Computed values

Within DFT-r2SCAN, Zn2Al (space group C2/c) is found to have a crystallographic density Dx of 5.692 g cm⁻³, a mean nearest-neighbor separation of 2.654 angstrom, a length of lattice vector a of 8.665 angstrom, a cell parameter along the b axis of 4.476 angstrom, a lattice constant c of 6.398 angstrom and a lattice parameter β (conventional cell) of 132.1 degrees.